DFT results

r2SCAN predicts that Ag3ZnCa8 [#89] has an enthalpy of formation of -0.20 eV atom⁻¹. vdW-DF-cx predicts that Ti3InN [Pm-3m] has an enthalpy of formation of -1.08 eV atom⁻¹. MACE-MPA-0 (machine-learned potential) predicts that CsRbSc2O4 [P-6m2] has an enthalpy of formation of -2.72 eV atom⁻¹. SevenNet-l3i5 (machine-learned potential) gives LaCaSe2 [#166] an enthalpy of formation of -1.98 eV atom⁻¹.